First-principles data

Crystal & System & Method & Remark & Result \\
\hline
wurtzite AlN with Mg on 16.7% of the cation sites and Ta on 8.33% of the cation sites & (0001) film at 0% biaxial strain, one quasi-random Al36Mg8Ta4N48 cell, single domain & LDA & the same calculation in r2SCAN+rVV10 missed its lab check & effective thin-film piezoelectric coefficient d$_{33}$,f (substrate-clamped, along the surface normal) 7.42 pm/V \\
cyclo[CH2CH2CH2CH2CH2CH] adsorbed on Mo/Si-terminated tetragonal MoSi2(110) & - & rev-vdW-DF2 & - & Bader net charge Q$_{ads}$ -0.60 e; ΔΦ upon adsorption (1 adsorbate per 1.25 nm²) -0.50 eV; largest harmonic frequency of the adsorbed species 2970 1/cm \\
gas-phase dissociation GaCl2(StBu)⁺ → GaCl2 + StBu⁺ (rearranged) & - & ωB97M-V//ωB97X-D3(BJ) & not checked against measurements & fragmentation energy at 0 K 0.58 eV \\
gaseous HfCp2Cl2 & - & PBE0-D3(BJ) & - & shortest Hf-C distance from centre to ligand 2.479 Å; longest Hf–C distance, centre to ligand 2.52 Å; Hf–Cl distance, centre to ligand 2.399 Å; q(Hf) from IAO population analysis, central atom 1.23 e; QTAIM charge on the central Hf atom 2.26 e \\